DFT results

LDA gives a sheet of SnS2 an ionization potential (IP) of 6.5 eV. LDA gives barium monoferrite (Fe2BaS4) (+2% strain along [100], no Poisson relaxation) a largest local magnetic moment (spin contribution) of 2.569 μ_B. PBEsol gives GaInY2O6 (space group P-6m2) a bulk modulus B of 163 GPa. GFN1-xTB (tight binding) predicts that ReMo3S8 (space group P-6m2) (remark: doubtful: it relaxed to a cell whose proportions differ from the given one's by over 8%) has a V/N of 18 Å^3/atom.